[HSE06+SOC] B20 PtAl (P2_13): intrinsic carrier concentration at 300 K = 7.9e+20 cm⁻³, intrinsic carrier concentration at 600 K = 8.4e+20 cm⁻³, intrinsic carrier concentration at 900 K = 9.2e+20 cm⁻³
[r²SCAN] NASICON-type MgTi4(PO4)6, T/K = 300: phonon thermal conductivity in the a direction inside one 100 nm grain = 2.5 W m-1 K-1, κ_L along b in a single 100 nm grain = 2.5 W m-1 K-1, lattice thermal conductivity κ_L of an individual 100 nm crystallite along the c axis = 2.0 W m-1 K-1
[r²SCAN] BaPtGeO6 (P312), T/K = 300: wavenumber below which modes carry 50% of the heat in a polycrystal with 100 nm grains = 62 cm-1, wavenumber below which modes carry 90% of the heat in a polycrystal with 100 nm grains = 162 cm-1
[r²SCAN] CuGeO3 (R-3): root mean square atomic displacement (Cu, ∥ c, 298 K) = 0.081 Å, root mean square atomic displacement (Cu, ⊥ c, 298 K) = 0.093 Å, root mean square atomic displacement (Ge, ∥ c, 298 K) = 0.081 Å, root mean square atomic displacement (Ge, ⊥ c, 298 K) = 0.084 Å, root mean square atomic displacement (O, ∥ c, 298 K) = 0.099 Å, root mean square atomic displacement (O, ⊥ c, 298 K) = 0.114 Å